Simulation summary

periodic (001) heterostructure of alternating SrTiO3 and LaScO3 perovskite layers, 1+1 cation planes per period, relaxed, P1c1, axes of the pseudocubic cell with a ≤ b / DFT (PBEsol) (remark: not checked against measurements) / a-axis length 3.974 Å / unit-cell edge length b 3.974 Å / c lattice parameter 3.959 Å / unit-cell volume per formula unit (V/Z) 62.51 Å³ / mean interoctahedral B–X–B bond angle 156.8 deg / maximum absolute deviation of the lattice angles α, β, γ from 90° 0.2 deg
solid Fe(C8H13SeSi)(C5H5) (C8H13SeSi has SMILES C[Si](C)(C)[Se]c1ccc[cH-]1), molecular crystal, space group Pnma, 4 formula units per primitive cell / r2SCAN-D4//rev-vdW-DF2 (remark: the same calculation in rev-vdW-DF2 missed its lab check on differences between like compounds) / electronic sublimation energy (no vibrational corrections) 100.7 kJ mol⁻¹ / enthalpy of sublimation at 298 K 95.6 kJ mol⁻¹ / D4 contribution to ΔE_sub (static) 67.7 kJ mol⁻¹